diffusion of nitrogen along the Σ3 (111)[1-10] symmetrical tilt grain boundary in face-centered cubic rhodium | GGA-PBEsol (remark: the same calculation in r2SCAN missed its lab check) | segregation energy relative to the most stable site in bulk Rh (negative = favourable): -0.01 eV